Computed values

r2SCAN meta-GGA gives Pt3ZnSi5 (No. 15) a volume of 15.9 Å³ per atom.
r2SCAN meta-GGA predicts that SrCu5Si2 (No. 71) has an interband ε2 (0.5 eV) of 49, an interband ε2 (0.75 eV) of 29, an interband ε2 (1 eV) of 20, an interband ε2 (1.25 eV) of 15, an interband ε2 (1.5 eV) of 13 and an interband ε2 (2 eV) of 12.
r2SCAN meta-GGA gives AuAlS2 (No. 9) an electron effective mass of 0.39 electron masses.
r2SCAN meta-GGA predicts that Y6FeSn2 (No. 189) has a resistivity times mean free path along worst axis of 114 ×10⁻¹⁶ Ω m² and a spin polarisation of current of 13 %.
r2SCAN meta-GGA gives Sr5(BO3)3F (No. 62) a mean Bader basin volume (Sr) of 16.8 Å³, a mean Bader basin volume (B) of 1.7 Å³, a mean Bader basin volume (O) of 16.1 Å³ and a mean Bader basin volume (F) of 16.1 Å³.
r2SCAN meta-GGA predicts that LaY2PdPt2Sn3 (No. 38) has a formation energy of -1.10 eV per atom.
r2SCAN meta-GGA gives Sc4MgRhGa2 (No. 166) a volume of 19.0 Å³ per atom.
r²SCAN+rVV10 gives Ca6Sn2NSe (No. 225) a theoretical band gap of 0.00 eV.
r2SCAN meta-GGA predicts that Nb2Te2S (No. 11) has an electrons per atom (filled shells, S 3p) of 4.4 and a band centre from the Fermi level (filled shells, S 3p) of -4.12 eV.
r²SCAN+U+rVV10 shifted to the HSE06 gap predicts that TiH2I3 (No. 194) has a theoretical onset above band gap of 0.13 eV, an onset of direct absorption at 10 per μm of 2.82 eV, a direct absorption at 589 nm of 0.00 per μm and an efficiency of an ideal solar cell 0.5 μm thick by direct absorption of 13.0 %.
r2SCAN meta-GGA gives La6MgZn (I4/mmm) a magnetic moment of 0.00 μB per atom.
HSE06 hybrid DFT predicts that UPu6O12 (No. 148) has a theoretical band gap of 0.00 eV.